HfNbS2Te2 (space group P3m1) / HSE06 / density of states within about 0.2 eV of the Fermi level 0.476 states/eV per atom
TiAgCu2 (space group Fm-3m) / PBEsol+SOC / density of states within about 0.2 eV of the Fermi level 0.765 states/eV per atom / mean Fermi velocity 3.362 10⁵ m/s
SrCa3Zn2 (space group P4/mmm, no. 123) / HSE03+SOC / density of states within about 0.2 eV of the Fermi level 0.697 states/eV per atom
hcp manganese (space group P6_3/mmc, no. 194) / LDA+SOC / density of states within about 0.2 eV of the Fermi level 1.363 states/eV per atom / mean Fermi velocity 3.182 10⁵ m/s
Ti2Ru3In (space group P4/mmm, no. 123) / r²SCAN+rVV10 / density of states within about 0.2 eV of the Fermi level 0.460 states/eV per atom
Cd2PtAg (space group P4/mmm, no. 123), fixed Mg2PtAg cell / PBEsol / density of states within about 0.2 eV of the Fermi level 0.362 states/eV per atom / Drude plasma energy (mean over directions) 7.514 eV / Drude plasma energy (in the basal plane) 7.091 eV / Drude plasma energy (along c) 8.295 eV / resistivity times mean free path, ρλ (mean over directions) 9.710 10⁻¹⁶ Ω m² / resistivity times mean free path, ρλ (in the basal plane) 10.26 10⁻¹⁶ Ω m²
TaNb6Pd (space group Pm-3, no. 200) / BEEF-vdW / density of states within about 0.2 eV of the Fermi level 1.445 states/eV per atom
TiAuSi2 (space group P4/mmm, no. 123), fixed TiAuAl2 cell / HISS+SOC / density of states within about 0.2 eV of the Fermi level 0.382 states/eV per atom / mean Fermi velocity 5.912 10⁵ m/s
NbMo2Ru (space group Ama2, no. 40) / vdW-DF3-opt2 / density of states within about 0.2 eV of the Fermi level 0.961 states/eV per atom
VWS3Se (space group P3m1, no. 156) / LDA / density of states within about 0.2 eV of the Fermi level 0.498 states/eV per atom / spin polarisation near the Fermi level -5.07 % / largest spin moment on one atom 0.248 μB
ZrPtIn5 (space group P4/mmm) / r2SCAN / density of states within about 0.2 eV of the Fermi level 0.410 states/eV per atom
Sr2Ru4Si2AsP (space group Amm2, no. 38), under uniaxial strain of -3% in the [010] direction, other dimensions fixed / r²SCAN+D3(BJ) / density of states within about 0.2 eV of the Fermi level 0.447 states/eV per atom / energy relative to the unstrained cell 15.13 meV/atom / uniaxial stress, positive in tension -9.322 GPa